| formula | theory | remark | Nb-O distance in the transition state (breaking bond) [Å] | O-H distance in the transition state (forming bond) [Å] | magnitude of the transition state's imaginary frequency (rigid slab) [cm-1] | net Bader charge on the adsorbate in the transition state [e] | zero-point correction to the forward barrier [eV] |
|---|---|---|---|---|---|---|---|
| H* + Nb(CH<sub>3</sub>O)<sub>5</sub>* → CH<sub>3</sub>OH* + Nb(CH<sub>3</sub>O)<sub>4</sub>* on Si-terminated NbSi<sub>2</sub>(10-12) | rev-vdW-DF2 | the barrier may be far too high, as the path may not begin at the reactant's lowest pose | 2.35 | 1.26 | 1170 | -1.35 | -0.07 |